Computed values

formula  symmetry  system  theory  result
Ba2P7Br  P21/m  neutral P vacancy (site 3 of 5), 40-atom cell, from the pure elements  r2SCAN  ΔE$_{f}$ 2.46 eV
V2HfMoO8  Cmm2  -  PBEsol  longitudinal wave velocity of the polycrystalline aggregate 7.685 km/s; transverse elastic wave velocity in the polycrystal 4.055 km/s; Debye temperature from elastic constants 613.3 K